First-principles data

Calculations on an O dangling bond (backed by one Si) near the interface of SiO₂ on Si₀.₅Ge₀.₅(001) strained to Si (5.3 Å into the amorphous SiO2 from interface 1, total charge 0, reaction: O-H + H′2 → O-H′ + HH′) with RPBE (remark: one path at one site in one model; the same calculation in HSE06 missed its lab check) yield a transition-state energy relative to the isolated neutral passivated site and gas-phase H₂ of 2.99 eV.